Computed values

Q: What does r²SCAN+rVV10 give for the etch step (*CH2)SiF(CH3)2 + HF(g) → *CH3 + SiF2(CH3)2(g) (HF breaking the last Si-C back bond) on (101) surface of α-cristobalite SiO2 with a single-silanol density of 4.9 nm⁻² (supercell cross-section 1.63 nm²) (remark: this method missed its lab check on barriers)?
A: The ΔE‡ relative to the adsorbed reactants is 1.51 eV, the transition-state energy minus the sum of the isolated reactant energies is 1.13 eV and the transition-state energy relative to the adsorbed products is 2.72 eV.